Computed values

With HSE06-D3//r²SCAN+rVV10, we obtain for H$_{2}$Se on low-cristobalite SiO$_{2}$(101) with OSiMe3 and OH densities of 2.4 and 2.4 per nm², respectively (associative (non-dissociative) adsorption at 0.61 nm⁻²) (remark: not checked against measurements; one of several forms of this termination) an adsorption energy (negative if bound) of -0.51 eV. Calculations on the reaction CH$_{3}$C(CH)C(CH$_{2}$)CH$_{2}$* + O* → CH$_{3}$C(C)C(CH$_{2}$)CH$_{2}$* + OH* on the Ru(10$\bar{1}$5) surface with harmonic transition-state theory on optB88-vdW//rev-vdW-DF2 (remark: the same calculation in rev-vdW-DF2 missed its lab check on barriers) yield a base-10 logarithm of the per-site forward rate constant in s⁻¹ at 200 °C and unit coverages of 3.3, a base-10 logarithm of the per-site forward rate constant in s⁻¹ at 300 °C and unit coverages of 5.0, a base-10 logarithm of the per-site forward rate constant in s⁻¹ at 400 °C and unit coverages of 6.3 and a log10 of the reverse rate coefficient in s⁻¹ per surface site at 300 °C, for unit coverages of the reacting species of 2.3. With DD-PBE0, we obtain for an O vacancy holding two H in amorphous InGaZnO$_{4}$ (site-averaged value) (remark: a learned potential made the glass; not checked against measurements; some of its traps are shallow in r2SCAN, and may ionise in a larger cell) an E$_{CBM}$ - E(+2/0) of -0.17 eV and a depth of the ε(+2/0) transition level below the CBM, after any downhill hop at each charge of -0.10 eV. With rev-vdW-DF2, we obtain for (CH$_{3}$)$_{3}$CNH$_{2}$* → (CH$_{3}$)$_{3}$CNH* + H* on Mo(111) (remark: this method missed its lab check) a forward activation barrier from the adsorbed reactant of 0.72 eV and an energy of the activated complex relative to the reactant in the gas phase of -0.66 eV. With HSE06, we obtain for Rh$_\text{Si}$ in diamond cubic Si a maximum stable charge state, q$_{max}$ of 1 e and a lowest thermodynamically stable charge state of -1 e. With LAK on r²SCAN geometries, we obtain for an O atom (bonded to 2 In and 2 Zn; 3.54 Å from the defect) at interstitial H (charge -1; as H on metal; nearest metals Zn at 1.7 Å, In at 1.9 Å, Zn at 2.6 Å, Zn at 2.8 Å and Zn at 3.2 Å) in amorphous ternary oxide containing indium and zinc in a mole ratio of 1 to 3 (remark: such values missed their lab check; a learned potential made the glass; usually not the lowest form at this charge) a ¹⁷O quadrupolar coupling constant C_Q of -2.01 MHz. Calculations on B on Hf's site in monoclinic HfO2 [P21/c] (charge -1, B relaxed off the site, like an interstitial beside a vacancy, no free-carrier scattering, 1e20 defects/cm³, averaged over directions) with r²SCAN + T-matrix and Boltzmann transport (remark: this method missed its lab check on dopants that give free carriers; the defect's scattering is probably a little low; the host's anharmonic force constants fit less well than usual) yield a relative lowering of the 300 K lattice thermal conductivity of 25 % and an excess thermal resistivity at 300 K of 25 m K/kW. With transition-state theory on rev-vdW-DF2//r²SCAN+rVV10, we obtain for the reaction O-H* + HfCp(NMe2)3 → O-Hf(NMe2)3* + CpH (HfCp(NMe2)3 = (cyclopentadienyl)tris(dimethylamido)hafnium) on hydroxylated monoclinic ZrO2(-111), with 4.5 bridging OH per nm² (1.33 nm² cell, gas at 10 Pa) (remark: this method missed its lab check on sticking probabilities; a lower, reacted state exists; includes a rearrangement of the surface; other bonds change too; with estimated vibrations) a log10 of the site-normalised net rate (s⁻¹) at 150 °C, parallel reactions not considered of -2.5, a log10 of the site-normalised net rate (s⁻¹) at 250 °C, parallel reactions not considered of -3.2, a log10 of the site-normalised net rate (s⁻¹) at 350 °C, parallel reactions not considered of -3.6 and a log10 of the site-normalised net rate (s⁻¹) at 450 °C, parallel reactions not considered of -3.9. Calculations on the reaction BH3(g) + H* → BH2* + H2(g) (exchange with a surface group; the two bonds swap partners) at a surface Si atom on H-terminated Si$_{0.5}$Ge$_{0.5}$(001)-(2×1) at the in-plane lattice parameter of Si (−2.0% strain) (cell cross-section 2.36 nm² parallel to the surface) with RPBE//r²SCAN+rVV10 (remark: not checked against measurements; one random arrangement of the alloy) yield a binding energy before reaction (negative if bound) of -0.50 eV. Calculations on the reaction O-H* + HfCl4 → O-HfCl3* + HCl at a full inhibitor layer of aniline (bound by aniline + OH* → C6H6N* + H2O; 2.7 per nm²), less one molecule per cell, on amorphous TiO2 with 4.1 OH per nm² (1.46 nm² cell, gas at 10 Pa) with transition-state theory on optB88-vdW//r²SCAN+rVV10 (remark: not checked against measurements; one patch of a glass that a learned potential made; with estimated vibrations) yield a log10 of the site-normalised net rate (s⁻¹) at 150 °C, parallel reactions not considered of 2.9, a log10 of the site-normalised net rate (s⁻¹) at 250 °C, parallel reactions not considered of 4.1 and a log10 of the site-normalised net rate (s⁻¹) at 350 °C, parallel reactions not considered of 4.1. With transition-state theory on r²SCAN+rVV10, we obtain for one Kr atom on free-standing monolayer h-BN with a triangular nine-atom hole (six B and three N) whose 9 rim atoms each carry one H (remark: not checked against measurements; rough, by a factor of ten or more; no tunnelling) a log10 of the permeation rate per pore in s⁻¹ from the gas at 1 bar and 25 °C of 3.5, a log10 of the permeation rate prefactor (s⁻¹ per pore, from the gas phase at 1 bar, 25 °C) of 6.1, a log10 of the permeation rate per pore in s⁻¹ from the gas at 1 bar and 400 °C of 5.1 and a log10 of the permeation rate prefactor (s⁻¹ per pore, from the gas phase at 1 bar, 400 °C) of 6.3. With PBE0-D3(BJ)//ωB97X-D3(BJ), we obtain for gas-phase negative ion formation via e⁻ + LaF$_{3}$ → LaF$_{2}$⁻ + F (remark: not checked against measurements) a thermodynamic threshold energy at 0 K of 5.67 eV. Calculations on SiMe3Cl adsorbed on Ge(100)-(2×1), with one OH and one H on each dimer, and every OH on the same side of the row (coverage 0.78 per nm², reacted: split into SiC3H9 (on O) and Cl (unbound), 1 Si-Cl bond opened) with HSE06-D3//r²SCAN+rVV10 (remark: not checked against measurements; other products may be lower) yield a reactive adsorption energy from the gas (negative if exothermic) of -0.99 eV. Calculations on a Br atom (in Br3Hf; bonded to Hf; accepting an H bond from O; Br-Hf 2.61 Å) of the adsorbed product of the step O-H* + HfBr4 → O-HfBr3* + HBr on hydroxylated α-Al$_{2}$O$_{3}$(0001) (15.3 bridging OH/nm²) (θ = 0.73 nm⁻²) with PBEsol ΔSCF on r²SCAN+rVV10 geometries (remark: not checked against measurements; the product may have lower forms) yield a Br 3d5/2 core-level shift (CLS) from the line of Br bound to Hf in gas-phase HfBr$_{4}$ of -3.43 eV. Calculations on interstitial H in amorphous In-Zn oxide (In:Zn = 1:5) (mean over samples, Fermi level at the conduction band minimum, against ½H2) with DD-PBE0 (remark: a learned potential made the glass; the activation energy is too high, to judge by measurements) yield an E$_{form}$,min + E$_{mig}$ (long-range), charge +1 of 0.39 eV. Calculations on the gas-phase dissociative electron attachment e⁻ + GeHI2 → GeI2⁻ + H with CCSD(T)//ωB97X-D3(BJ) (remark: not checked against measurements) yield a thermodynamic threshold energy at 0 K of -0.39 eV. Calculations on Al(N(CH3)2)2(CH3O) adsorbed on Al-terminated Al3Ta(110) with rev-vdW-DF2 yield a shortest aluminum-aluminum bond from adsorbate to surface of 2.71 angstrom, a shortest Al-Ta distance (adsorbate Al, surface Ta) of 2.72 angstrom, a shortest N-Al distance (adsorbate N, surface Al) of 2.12 angstrom, a shortest O-Al distance (adsorbate O, surface Al) of 1.90 angstrom, a longest aluminum-nitrogen bond length in the adsorbate of 1.98 angstrom and a longest carbon-nitrogen bond length in the adsorbate of 1.48 angstrom. With HSE06 on r²SCAN geometries, we obtain for an H atom (of a hydroxyl; nearest O at 0.986 and 1.88 Å; its O has Zn at 2.07 Å (which has 5 O), In at 2.23 Å (6 O), In at 2.30 Å (6 O)) at interstitial H (charge +1; as a hydroxyl; nearest metals In at 2.3 Å, Zn at 2.5 Å, In at 2.6 Å, Zn at 3.0 Å and In at 3.1 Å) in amorphous In-Ga-Zn-O (In:Ga:Zn = 2:1:3) (remark: such values missed their lab check, which had only other elements; a learned potential made the glass) a ²H QCC (C_Q) of 0.236 MHz and an EFG asymmetry parameter η of 0.05. With r²SCAN+rVV10, we obtain for SiMe3(NMe2) adsorbed on diamond(100)-(2×1), with one H on each dimer atom (associative (non-dissociative) adsorption at 0.99 nm⁻²) a closest-contact distance between adsorbate H and surface H atoms not bonded to each other of 2.27 angstrom. Calculations on an isolated Br⁰–Hf⁰ atom pair (lowest state found, E(AB) − E(A) − E(B)) with scalar-relativistic CCSD(T) (remark: not checked against measurements) yield an energy relative to the separated atoms at R = 0.6 Å of 1567.1 eV, an energy relative to the separated atoms at R = 0.7 Å of 868.5 eV, an energy relative to the separated atoms at R = 0.8 Å of 515.1 eV, an energy relative to the separated atoms at R = 0.9 Å of 319.8 eV and an energy relative to the separated atoms at R = 1 Å of 203.4 eV.